- Cu substituted at the Hf position in non-crystalline Hf41Si11N48, mean over sites: DFT (r2SCAN) (remark: not checked against measurements; a learned potential made the glass; some hops differ from the host atom's; sites were chosen for an easy hop of the host's atom) dopant–vacancy pair binding energy, adjacent Hf vacancy, positive if attractive -0.60 eV, vacancy-mechanism activation energy referenced to Hf self-diffusion, ΔEm − Eb with Eb positive for attraction -0.53 eV